Calculated properties

r2SCAN-L run on orthorhombic Y-Ni-Al compound YNi3Al2 [Cmmm], on the lattice of YNi3Ga2 finished: density of states N(E) averaged over approximately EF ± 0.2 eV = 0.749 states/eV per atom
r2SCAN run on tetragonal Ti-Au-In compound Ti4AuIn3 [P4/mmm] finished: density of states N(E) averaged over approximately EF ± 0.2 eV = 0.802 states/eV per atom